Relaxed structures from a DFT study of Ti on Al's site at the threading edge (a-type) dislocation in AlN (P63mc)

They can include metastable forms and reference structures, such as a clean host or a free molecule. Learned potentials proposed many of the starting structures, and made any amorphous part.

The defect in the dipole's cell (Al339N340Ti, charge -2, net moment 1 μB), relaxed in r2SCAN:
680
Lattice="26.4386 0 -0.0002 1.6211 26.9622 -0.0001 0 0 9.9566" pbc="T T T"
Al 20.015 21.839 0.031
N 8.987 9.062 1.827
N 22.204 16.226 1.833
N 23.56 19.011 1.805
N 20.934 19.123 1.829
N 22.177 0.147 1.9
N 18.906 0.181 1.903
N 25.491 0.272 1.897
N 2.374 0.439 1.897
N 15.582 0.368 1.903
N 5.688 0.608 1.9
N 12.26 0.574 1.903
N 8.973 0.676 1.903
N 20.559 2.818 1.898
N 23.793 2.831 1.898
N 0.633 2.945 1.898
N 17.317 2.899 1.902
N 3.949 3.114 1.9
N 14.015 3.079 1.904
N 7.309 3.316 1.904
N 10.659 3.303 1.906
N 19.003 5.52 1.897
N 22.179 5.481 1.895
N 25.366 5.524 1.896
N 15.801 5.639 1.904
N 2.156 5.652 1.901
N 5.453 5.869 1.909
N 12.519 5.857 1.912
N 8.972 6.254 1.937
N 20.657 8.192 1.887
N 23.719 8.187 1.886
N 17.617 8.289 1.888
N 26.773 8.278 1.886
N 3.336 8.464 1.884
N 14.631 8.469 1.887
N 11.758 8.747 1.864
N 6.213 8.751 1.861
N 22.193 10.889 1.875
N 25.178 10.941 1.876
N 19.213 10.964 1.878
N 1.688 11.119 1.879
N 16.277 11.149 1.882
N 4.593 11.368 1.876
N 13.375 11.378 1.878
N 7.489 11.617 1.863
N 10.482 11.619 1.864
N 20.72 13.62 1.863
N 23.675 13.597 1.86
N 17.811 13.831 1.875
N 26.597 13.776 1.87
N 3.065 14.019 1.877
N 14.9 14.045 1.879
N 5.991 14.231 1.875
N 11.975 14.24 1.876
N 8.984 14.306 1.874
N 25.092 16.409 1.851
N 19.333 16.499 1.862
N 1.542 16.678 1.871
N 16.422 16.72 1.874
N 4.481 16.874 1.877
N 13.48 16.894 1.879
N 7.474 16.978 1.879
N 10.488 16.984 1.88
N 26.376 19.326 1.857
N 18.031 19.377 1.864
N 2.89 19.511 1.874
N 15.058 19.546 1.879
N 5.915 19.63 1.881
N 12.031 19.649 1.884
N 8.974 19.678 1.884
N 20.068 21.909 1.892
N 24.23 21.855 1.865
N 16.857 22.131 1.885
N 27.449 22.061 1.884
N 4.207 22.222 1.887
N 7.381 22.318 1.89
N 10.539 22.337 1.891
N 13.692 22.274 1.891
N 22.158 24.394 1.905
N 18.751 24.625 1.901
N 25.554 24.559 1.894
N 2.438 24.738 1.891
N 15.438 24.833 1.898
N 5.717 24.895 1.894
N 8.96 24.98 1.896
N 12.187 24.96 1.897
Al 22.203 17.972 2.44
Al 25.027 18.202 2.445
Ti 22.38 20.658 2.421
Al 25.876 21.077 2.443
Al 18.927 1.985 2.478
Al 22.172 1.951 2.476
Al 25.452 2.06 2.477
Al 2.321 2.225 2.478
Al 15.635 2.159 2.48
Al 5.657 2.407 2.479
Al 12.307 2.372 2.481
Al 8.982 2.486 2.48
Al 20.582 4.614 2.48
Al 23.777 4.627 2.48
Al 0.566 4.733 2.481
Al 17.379 4.696 2.482
Al 3.841 4.897 2.484
Al 14.124 4.867 2.486
Al 7.208 5.105 2.502
Al 10.776 5.089 2.509
Al 19.106 7.317 2.484
Al 22.185 7.278 2.482
Al 25.273 7.32 2.483
Al 1.904 7.442 2.487
Al 16.056 7.434 2.488
Al 4.905 7.631 2.489
Al 13.067 7.624 2.491
Al 7.731 7.934 2.496
Al 10.241 7.931 2.499
Al 20.683 9.987 2.48
Al 23.698 9.981 2.479
Al 17.692 10.089 2.483
Al 26.702 10.074 2.481
Al 3.221 10.261 2.482
Al 14.75 10.274 2.483
Al 6.122 10.525 2.48
Al 11.85 10.526 2.481
Al 8.986 10.76 2.479
Al 22.191 12.676 2.472
Al 25.177 12.729 2.474
Al 19.216 12.757 2.476
Al 1.676 12.917 2.477
Al 16.297 12.955 2.478
Al 4.587 13.158 2.479
Al 13.384 13.171 2.48
Al 7.504 13.369 2.483
Al 10.467 13.371 2.484
Al 20.705 15.4 2.465
Al 23.684 15.37 2.461
Al 17.823 15.64 2.472
Al 26.599 15.57 2.468
Al 3.061 15.816 2.476
Al 14.909 15.845 2.478
Al 6 16.007 2.481
Al 11.967 16.017 2.482
Al 8.983 16.077 2.483
Al 19.432 18.317 2.461
Al 1.457 18.478 2.468
Al 16.51 18.523 2.472
Al 4.428 18.661 2.476
Al 13.526 18.683 2.479
Al 7.455 18.761 2.479
Al 10.499 18.767 2.48
Al 18.43 21.145 2.453
Al 2.647 21.287 2.464
Al 15.247 21.329 2.47
Al 5.816 21.413 2.472
Al 12.104 21.435 2.476
Al 8.965 21.463 2.476
Al 20.385 23.623 2.463
Al 23.914 23.595 2.452
Al 27.256 23.833 2.461
Al 17.051 23.901 2.47
Al 4.109 24.003 2.469
Al 7.354 24.105 2.474
Al 10.57 24.125 2.476
Al 13.789 24.059 2.474
Al 22.155 26.22 2.47
Al 25.479 26.34 2.471
Al 18.829 26.403 2.475
Al 2.366 26.519 2.472
Al 15.506 26.619 2.477
Al 5.681 26.684 2.474
Al 8.963 26.776 2.476
Al 12.22 26.756 2.477
N 7.698 7.846 4.348
N 8.986 10.729 4.336
N 23.688 15.344 4.338
N 20.689 15.361 4.342
N 22.154 17.946 4.308
N 25.052 18.153 4.318
N 19.382 18.26 4.348
N 22.874 20.654 4.319
N 18.923 2.014 4.39
N 22.175 1.977 4.388
N 25.456 2.09 4.386
N 15.63 2.19 4.392
N 2.325 2.258 4.388
N 5.662 2.437 4.394
N 12.298 2.404 4.396
N 8.981 2.512 4.395
N 20.583 4.628 4.385
N 23.779 4.643 4.384
N 17.381 4.712 4.388
N 0.565 4.752 4.385
N 3.838 4.92 4.39
N 14.125 4.889 4.393
N 7.221 5.137 4.398
N 10.752 5.126 4.401
N 19.11 7.313 4.377
N 22.186 7.277 4.376
N 25.27 7.319 4.375
N 1.891 7.435 4.374
N 16.068 7.423 4.376
N 4.874 7.607 4.368
N 13.097 7.598 4.371
N 10.271 7.84 4.351
N 20.68 9.972 4.369
N 23.702 9.968 4.368
N 17.685 10.068 4.371
N 26.709 10.058 4.369
N 3.228 10.24 4.37
N 14.743 10.249 4.372
N 6.127 10.496 4.36
N 11.845 10.494 4.362
N 19.201 12.727 4.362
N 22.191 12.652 4.357
N 25.189 12.707 4.359
N 1.695 12.891 4.365
N 16.278 12.925 4.369
N 4.604 13.133 4.366
N 13.367 13.144 4.368
N 7.512 13.347 4.358
N 10.458 13.348 4.359
N 26.619 15.538 4.354
N 17.801 15.602 4.362
N 3.079 15.791 4.365
N 14.889 15.818 4.368
N 6.011 15.99 4.366
N 11.954 15.999 4.368
N 8.982 16.063 4.366
N 1.469 18.454 4.359
N 16.482 18.497 4.364
N 4.435 18.649 4.369
N 13.51 18.669 4.372
N 7.456 18.754 4.372
N 10.492 18.76 4.373
N 25.929 21.084 4.374
N 18.304 21.15 4.352
N 2.659 21.293 4.376
N 15.213 21.333 4.378
N 5.819 21.42 4.379
N 12.093 21.439 4.38
N 8.963 21.469 4.38
N 20.393 23.665 4.386
N 23.909 23.656 4.385
N 17.035 23.941 4.388
N 27.264 23.869 4.379
N 4.114 24.028 4.382
N 7.357 24.125 4.384
N 10.567 24.143 4.385
N 13.779 24.081 4.386
N 22.151 26.257 4.394
N 18.825 26.44 4.391
N 25.483 26.378 4.387
N 2.373 26.555 4.385
N 5.687 26.714 4.387
N 15.496 26.656 4.391
N 8.964 26.801 4.389
N 12.215 26.782 4.39
Al 5.438 5.876 4.944
Al 12.535 5.862 4.947
Al 8.979 6.308 4.867
Al 8.986 9.003 4.949
Al 22.189 16.247 4.946
Al 25.085 16.403 4.949
Al 23.52 18.999 4.903
Al 24.176 21.825 4.924
Al 18.902 0.193 4.963
Al 22.172 0.157 4.96
Al 25.485 0.289 4.962
Al 15.588 0.382 4.967
Al 2.37 0.464 4.964
Al 5.688 0.629 4.964
Al 12.264 0.591 4.966
Al 8.975 0.692 4.964
Al 20.559 2.828 4.965
Al 23.792 2.845 4.964
Al 17.318 2.913 4.966
Al 0.629 2.965 4.964
Al 3.946 3.137 4.963
Al 14.019 3.097 4.965
Al 7.309 3.34 4.958
Al 10.662 3.325 4.959
Al 19.009 5.525 4.966
Al 22.179 5.489 4.966
Al 25.36 5.535 4.964
Al 15.813 5.645 4.963
Al 2.143 5.663 4.961
Al 20.658 8.191 4.968
Al 23.717 8.188 4.968
Al 17.622 8.282 4.97
Al 26.768 8.275 4.968
Al 3.328 8.451 4.969
Al 14.64 8.454 4.971
Al 6.216 8.717 4.961
Al 11.756 8.713 4.963
Al 22.191 10.886 4.967
Al 25.181 10.936 4.967
Al 19.208 10.956 4.968
Al 1.694 11.106 4.968
Al 16.271 11.134 4.969
Al 4.603 11.349 4.968
Al 13.366 11.357 4.969
Al 7.499 11.591 4.967
Al 10.473 11.592 4.968
Al 20.714 13.616 4.963
Al 23.674 13.597 4.961
Al 17.804 13.82 4.964
Al 26.605 13.764 4.962
Al 3.075 14.002 4.966
Al 14.891 14.028 4.968
Al 6.002 14.214 4.969
Al 11.966 14.223 4.97
Al 8.985 14.292 4.969
Al 19.334 16.495 4.956
Al 1.539 16.664 4.96
Al 16.424 16.708 4.964
Al 4.483 16.861 4.968
Al 13.479 16.881 4.97
Al 7.475 16.97 4.97
Al 10.487 16.975 4.971
Al 20.91 19.186 4.979
Al 26.337 19.308 4.952
Al 18.048 19.371 4.957
Al 2.871 19.502 4.966
Al 15.068 19.538 4.969
Al 5.908 19.627 4.97
Al 12.036 19.645 4.971
Al 8.973 19.676 4.971
Al 19.977 21.86 5.013
Al 16.847 22.14 4.97
Al 27.43 22.07 4.953
Al 4.197 22.231 4.964
Al 7.378 22.326 4.968
Al 10.542 22.343 4.969
Al 13.696 22.278 4.969
Al 22.142 24.396 4.957
Al 18.769 24.62 4.976
Al 25.53 24.563 4.956
Al 2.425 24.758 4.961
Al 15.448 24.848 4.968
Al 5.713 24.913 4.965
Al 8.961 24.994 4.966
Al 12.193 24.973 4.967
N 11.759 8.748 6.842
N 6.213 8.751 6.839
N 8.987 9.062 6.805
N 7.489 11.617 6.841
N 10.482 11.619 6.842
N 20.722 13.623 6.841
N 23.676 13.595 6.838
N 26.599 13.772 6.848
N 22.209 16.225 6.806
N 25.097 16.399 6.827
N 19.345 16.517 6.842
N 1.542 16.677 6.85
N 23.594 18.978 6.77
N 20.984 19.193 6.85
N 26.381 19.322 6.835
N 18.034 19.386 6.84
N 24.16 21.813 6.844
N 19.947 21.975 6.834
N 22.175 0.143 6.878
N 18.905 0.185 6.881
N 25.488 0.265 6.875
N 2.373 0.438 6.875
N 15.577 0.377 6.881
N 5.688 0.608 6.878
N 12.258 0.576 6.881
N 8.972 0.677 6.881
N 20.56 2.818 6.876
N 23.793 2.83 6.876
N 0.632 2.942 6.877
N 17.317 2.901 6.88
N 3.949 3.113 6.878
N 14.013 3.082 6.882
N 7.309 3.316 6.882
N 10.659 3.304 6.884
N 19.004 5.52 6.876
N 22.179 5.481 6.873
N 25.365 5.524 6.874
N 15.801 5.64 6.882
N 2.155 5.652 6.879
N 5.453 5.868 6.888
N 12.518 5.858 6.891
N 8.972 6.254 6.916
N 20.657 8.193 6.865
N 23.719 8.187 6.864
N 17.617 8.29 6.867
N 26.773 8.277 6.865
N 3.337 8.463 6.862
N 14.631 8.47 6.865
N 22.193 10.889 6.853
N 25.179 10.94 6.854
N 19.214 10.965 6.856
N 1.688 11.117 6.857
N 16.278 11.151 6.86
N 4.593 11.368 6.854
N 13.375 11.378 6.856
N 17.815 13.838 6.854
N 3.065 14.019 6.855
N 14.901 14.046 6.857
N 5.991 14.231 6.853
N 11.976 14.24 6.854
N 8.984 14.306 6.853
N 16.425 16.722 6.852
N 4.481 16.874 6.855
N 13.481 16.893 6.857
N 7.474 16.978 6.858
N 10.488 16.984 6.858
N 2.893 19.512 6.852
N 15.058 19.545 6.858
N 5.916 19.631 6.86
N 12.031 19.649 6.862
N 8.974 19.678 6.863
N 16.831 22.136 6.866
N 27.442 22.062 6.856
N 4.206 22.222 6.864
N 7.38 22.318 6.868
N 10.537 22.337 6.869
N 13.684 22.275 6.868
N 22.148 24.389 6.884
N 25.541 24.537 6.872
N 2.435 24.736 6.869
N 18.737 24.651 6.884
N 15.434 24.837 6.876
N 5.716 24.894 6.872
N 8.959 24.98 6.874
N 12.185 24.962 6.875
Al 20.708 15.404 7.444
Al 23.686 15.366 7.441
Al 26.603 15.562 7.447
Al 17.831 15.65 7.449
Al 22.205 17.963 7.412
Al 25.055 18.176 7.432
Al 19.456 18.352 7.435
Al 1.465 18.477 7.448
Al 22.796 20.533 7.434
Al 25.899 21.07 7.426
Al 18.403 21.161 7.435
Al 2.647 21.287 7.442
Al 20.361 23.626 7.446
Al 23.89 23.592 7.438
Al 27.255 23.832 7.443
Al 17.046 23.906 7.446
Al 4.108 24.003 7.448
Al 22.15 26.218 7.448
Al 25.474 26.33 7.448
Al 22.172 1.948 7.454
Al 18.927 1.987 7.456
Al 25.45 2.056 7.455
Al 2.321 2.224 7.457
Al 15.633 2.164 7.459
Al 5.657 2.407 7.457
Al 12.306 2.373 7.459
Al 8.982 2.486 7.458
Al 20.582 4.614 7.459
Al 23.777 4.626 7.458
Al 0.565 4.731 7.46
Al 17.38 4.697 7.461
Al 3.841 4.897 7.463
Al 14.123 4.869 7.465
Al 7.207 5.105 7.481
Al 10.775 5.09 7.487
Al 19.106 7.317 7.462
Al 22.185 7.277 7.46
Al 25.273 7.32 7.461
Al 1.904 7.441 7.465
Al 16.056 7.434 7.466
Al 4.905 7.631 7.468
Al 13.067 7.625 7.469
Al 7.731 7.933 7.474
Al 10.241 7.932 7.477
Al 20.683 9.988 7.458
Al 23.698 9.981 7.458
Al 17.693 10.09 7.461
Al 26.702 10.073 7.46
Al 3.221 10.261 7.46
Al 14.751 10.275 7.461
Al 6.122 10.525 7.458
Al 11.85 10.526 7.459
Al 8.986 10.76 7.457
Al 22.191 12.676 7.45
Al 25.177 12.727 7.452
Al 19.217 12.759 7.454
Al 1.678 12.915 7.456
Al 16.299 12.958 7.456
Al 4.588 13.158 7.458
Al 13.385 13.171 7.458
Al 7.504 13.369 7.461
Al 10.468 13.371 7.462
Al 3.063 15.815 7.454
Al 14.912 15.846 7.456
Al 6 16.007 7.46
Al 11.968 16.017 7.461
Al 8.984 16.077 7.461
Al 16.516 18.525 7.45
Al 4.43 18.661 7.455
Al 13.527 18.682 7.457
Al 7.455 18.761 7.458
Al 10.499 18.767 7.459
Al 15.235 21.33 7.451
Al 5.815 21.413 7.451
Al 12.1 21.435 7.454
Al 8.964 21.463 7.454
Al 7.354 24.105 7.452
Al 10.569 24.126 7.454
Al 13.787 24.06 7.452
Al 18.824 26.417 7.457
Al 2.365 26.517 7.451
Al 15.505 26.623 7.455
Al 5.681 26.683 7.452
Al 8.962 26.776 7.454
Al 12.22 26.757 7.455
N 4.874 7.607 9.346
N 13.097 7.598 9.349
N 7.698 7.846 9.326
N 10.271 7.84 9.329
N 20.68 9.972 9.347
N 23.702 9.967 9.346
N 17.685 10.068 9.349
N 26.709 10.057 9.347
N 3.228 10.239 9.348
N 6.127 10.496 9.338
N 11.845 10.495 9.34
N 8.986 10.729 9.314
N 19.201 12.727 9.34
N 22.191 12.652 9.335
N 25.189 12.706 9.337
N 1.695 12.89 9.344
N 16.279 12.925 9.347
N 4.604 13.133 9.344
N 13.367 13.144 9.347
N 7.512 13.347 9.336
N 10.458 13.348 9.337
N 23.689 15.341 9.317
N 20.691 15.361 9.321
N 26.619 15.537 9.332
N 17.801 15.602 9.338
N 3.079 15.791 9.343
N 14.89 15.818 9.346
N 6.011 15.99 9.344
N 11.954 15.999 9.346
N 8.982 16.063 9.345
N 22.169 17.937 9.273
N 25.054 18.149 9.302
N 19.381 18.256 9.312
N 1.471 18.454 9.337
N 16.485 18.498 9.343
N 4.436 18.649 9.347
N 22.892 20.634 9.302
N 25.94 21.083 9.34
N 18.315 21.153 9.348
N 18.923 2.013 9.369
N 22.175 1.976 9.366
N 25.455 2.088 9.364
N 15.63 2.19 9.371
N 2.325 2.257 9.366
N 5.662 2.436 9.372
N 12.298 2.404 9.375
N 8.981 2.512 9.374
N 20.583 4.628 9.363
N 23.779 4.642 9.362
N 17.381 4.712 9.366
N 0.564 4.752 9.363
N 3.838 4.92 9.368
N 14.125 4.889 9.372
N 7.221 5.137 9.376
N 10.751 5.126 9.379
N 19.11 7.313 9.355
N 22.186 7.276 9.354
N 25.27 7.319 9.353
N 1.892 7.434 9.352
N 16.068 7.423 9.355
N 14.743 10.249 9.35
N 13.511 18.669 9.35
N 7.456 18.754 9.351
N 10.493 18.76 9.352
N 2.661 21.293 9.353
N 15.214 21.333 9.359
N 5.819 21.42 9.357
N 12.093 21.439 9.359
N 8.963 21.469 9.358
N 23.905 23.649 9.358
N 20.393 23.655 9.376
N 17.034 23.941 9.365
N 27.265 23.867 9.358
N 4.115 24.028 9.36
N 7.357 24.125 9.362
N 10.567 24.143 9.363
N 13.779 24.081 9.364
N 22.151 26.255 9.371
N 18.825 26.441 9.373
N 25.482 26.374 9.363
N 2.373 26.555 9.363
N 5.687 26.714 9.366
N 15.496 26.656 9.37
N 8.964 26.801 9.367
N 12.215 26.782 9.368
Al 8.979 6.308 9.845
Al 18.903 0.192 9.942
Al 22.172 0.156 9.938
Al 25.484 0.288 9.94
Al 15.588 0.381 9.946
Al 2.37 0.463 9.943
Al 5.688 0.629 9.943
Al 12.264 0.591 9.944
Al 8.976 0.692 9.943
Al 20.559 2.827 9.943
Al 23.792 2.845 9.942
Al 17.318 2.913 9.944
Al 0.629 2.964 9.942
Al 3.946 3.137 9.941
Al 14.019 3.097 9.943
Al 7.309 3.339 9.936
Al 10.662 3.325 9.937
Al 19.009 5.525 9.944
Al 22.179 5.488 9.944
Al 25.36 5.534 9.942
Al 15.813 5.645 9.941
Al 2.143 5.663 9.939
Al 5.438 5.876 9.923
Al 12.535 5.862 9.925
Al 20.658 8.191 9.946
Al 23.717 8.187 9.946
Al 17.622 8.282 9.948
Al 26.768 8.275 9.946
Al 3.328 8.451 9.948
Al 14.64 8.454 9.949
Al 6.216 8.717 9.939
Al 11.756 8.712 9.941
Al 8.986 9.003 9.927
Al 22.191 10.885 9.945
Al 25.181 10.936 9.946
Al 19.209 10.956 9.946
Al 1.695 11.106 9.946
Al 16.271 11.134 9.947
Al 4.603 11.349 9.946
Al 13.366 11.357 9.947
Al 7.499 11.591 9.946
Al 10.473 11.592 9.946
Al 20.714 13.616 9.941
Al 23.675 13.596 9.94
Al 17.804 13.82 9.941
Al 26.605 13.764 9.942
Al 3.075 14.002 9.944
Al 14.891 14.028 9.946
Al 6.002 14.214 9.947
Al 11.966 14.223 9.948
Al 8.985 14.292 9.947
Al 22.191 16.246 9.929
Al 25.086 16.401 9.932
Al 19.334 16.494 9.931
Al 1.539 16.664 9.939
Al 16.425 16.708 9.941
Al 4.483 16.862 9.947
Al 13.479 16.881 9.948
Al 7.475 16.97 9.949
Al 10.487 16.975 9.949
Al 23.522 18.994 9.916
Al 20.915 19.175 9.912
Al 26.337 19.309 9.933
Al 18.054 19.367 9.938
Al 2.871 19.503 9.945
Al 15.07 19.537 9.947
Al 5.908 19.627 9.948
Al 12.036 19.644 9.95
Al 8.974 19.676 9.949
Al 24.179 21.816 9.939
Al 16.851 22.14 9.947
Al 27.431 22.069 9.939
Al 4.197 22.231 9.943
Al 7.379 22.326 9.946
Al 10.542 22.343 9.947
Al 13.697 22.279 9.948
Al 22.146 24.393 9.936
Al 18.77 24.617 9.946
Al 25.528 24.559 9.937
Al 2.426 24.757 9.941
Al 15.449 24.848 9.945
Al 5.713 24.913 9.943
Al 8.962 24.994 9.945
Al 12.193 24.973 9.945
